compound  space group  functional  total magnetic moment per atom [μB/atom]
Hf2 Ni2 O12 Ti3  No. 7  r2SCAN+U  0.11
Ca1 Fe2 Si2  No. 139  DFT (r2SCAN)  0.00